DFT results

Task: estimate the r2SCAN+rVV10 result for oxygen vacancy (V_O) in the vicinity of the SiO₂/Si(110) interface (5.0 Å into the amorphous SiO2 from interface 1, total charge 0, reaction: Si-Si + a free H atom → Si• + H-Si, or a bridge of H) (remark: one path at one site in one model; not checked against measurements).
Answer: relative energy of the initial state, neutral site plus free H atom as reference -0.11 eV, transition-state energy with respect to the separated neutral site and free H atom 0.84 eV and product-state energy relative to the neutral site and a H atom in vacuum -1.57 eV